First-principles data

LaPd2Al3 [P6/mmm] by DFT (r2SCAN) → rms displacement along one axis at 298 K (La) 0.077 Å, rms displacement along one axis at 298 K (Pd) 0.089 Å, rms displacement along one axis at 298 K (Al) 0.086 Å
CoFeGe2O6 [C2/c] by r²SCAN+U → rms displacement along one axis at 298 K (Co) 0.077 Å, rms displacement along one axis at 298 K (Fe) 0.074 Å, rms displacement along one axis at 298 K (Ge) 0.065 Å, rms displacement along one axis at 298 K (O) 0.081 Å
antiferroelectric NaCN [Pmmn] by DFT (r2SCAN) → rms displacement along one axis at 298 K (Na) 0.148 Å, rms displacement along one axis at 298 K (C) 0.169 Å, rms displacement along one axis at 298 K (N) 0.165 Å
Co2Pt2O7 [#227] by r²SCAN+U → rms displacement along one axis at 298 K (Co) 0.075 Å, rms displacement along one axis at 298 K (Pt) 0.049 Å, rms displacement along one axis at 298 K (O) 0.078 Å
Sr6HfO8 [Fm-3m] by DFT (r2SCAN) → rms displacement along one axis at 298 K (Sr) 0.081 Å, rms displacement along one axis at 298 K (Hf) 0.060 Å, rms displacement along one axis at 298 K (O) 0.081 Å
ZnB2C8N8 [#164] by r²SCAN+rVV10 → rms displacement along one axis at 298 K (Zn) 0.136 Å, rms displacement along one axis at 298 K (B) 0.132 Å, rms displacement along one axis at 298 K (C) 0.148 Å, rms displacement along one axis at 298 K (N) 0.181 Å
ordered AlAs0.5P0.5 [#122] by DFT (r2SCAN) → rms displacement along one axis at 298 K (Al) 0.087 Å, rms displacement along one axis at 298 K (As) 0.081 Å, rms displacement along one axis at 298 K (P) 0.081 Å
Fe5B2P [I4/mcm] by DFT (r2SCAN) → rms displacement along one axis at 298 K (Fe) 0.063 Å, rms displacement along one axis at 298 K (B) 0.067 Å, rms displacement along one axis at 298 K (P) 0.062 Å
LaSeCl [#62] by r²SCAN+rVV10 → rms displacement along one axis at 298 K (La) 0.087 Å, rms displacement along one axis at 298 K (Se) 0.090 Å, rms displacement along one axis at 298 K (Cl) 0.094 Å
CaMgSn [Pnma] by DFT (r2SCAN) → rms displacement along one axis at 298 K (Ca) 0.108 Å, rms displacement along one axis at 298 K (Mg) 0.107 Å, rms displacement along one axis at 298 K (Sn) 0.094 Å
Zn2Ge3O8 [#212] by DFT (r2SCAN) → rms displacement along one axis at 298 K (Zn) 0.072 Å, rms displacement along one axis at 298 K (Ge) 0.060 Å, rms displacement along one axis at 298 K (O) 0.072 Å
MgBe2S3 [#9] by DFT (r2SCAN) → rms displacement along one axis at 298 K (Mg) 0.098 Å, rms displacement along one axis at 298 K (Be) 0.094 Å, rms displacement along one axis at 298 K (S) 0.083 Å